{"formula": "interstitial O in amorphous InGaZnO4 of low density (4.75 g/cm³)", "xc": "HISS", "remark": "a learned potential made the glass; not checked against measurements, and a related check on crystals missed", "σ of ε(0/-2) over sites [eV]": 0.22, "intersite standard deviation of the height of the (0/-2) level above the top of the valence band [eV]": 0.29}